formula	symmetry	functional	mass density [g/cc]	mean NN distance [Å]	lattice constant a [Å]	unit cell dimension c [Å]	mean distance between the aluminum site and the 4 closest atoms [Å]
Al4PAs3	P3m1	r²SCAN	3.388	2.424	3.970	13.06	2.437